First-principles data

formula, case, method, remark, result
amorphous In-Zn oxide (In:Zn = 1:5), "O atom (bonded to 1 In and 3 Zn; 3.91 Å from the defect) at interstitial H (charge -1; as H on metal; nearest metals Zn at 1.7 Å, Zn at 1.7 Å, Zn at 2.1 Å, Zn at 2.6 Å and In at 3.1 Å)", LAK on r2SCAN geometries, "such values missed their lab check; a learned potential made the glass; usually not the lowest form at this charge; the sign means little, as η is near 1", C_Q (e²qQ/h) of ¹⁷O -2.02 MHz
AlN(10-10) passivated with one OH group on every outermost Al and one H atom on every outermost N, "band of the O-H stretch of hydrogen-bonded OH bonded to Al (one mode per cell) at the reacting site after the step O-H* + SiMe3(NMe2) → O-SiMe3* + HNMe2, computational cell 0.9 nm² in area", r2SCAN+rVV10, the product may have lower forms, ν̃_harm 3690 cm⁻¹; vibrational wavenumber in the harmonic approximation with hydrogen exchanged for deuterium 2687 cm⁻¹
surface reaction N2H4(ads) → 2 NH2(ads) on Ir(111) with 1.9 EtCp per nm² coadsorbed, slab area 1.61 × 10⁻¹⁴ cm² per cell, r2SCAN+rVV10//rev-vdW-DF2, the same calculation in rev-vdW-DF2 missed its lab check on clean surfaces' barriers, transition-state energy relative to the adsorbed reactant 0.43 eV; reverse activation energy relative to the separately adsorbed products 1.59 eV
amorphous indium gallium zinc oxide with an atomic ratio of In:Ga:Zn = 5:1:3, "O atom (bonded to 4 In at 2.14 to 2.21 Å), pristine, quenched model 5", LAK on r2SCAN geometries, such values missed their lab check; a learned potential made the glass, C_Q (e²qQ/h) of ¹⁷O 2.35 MHz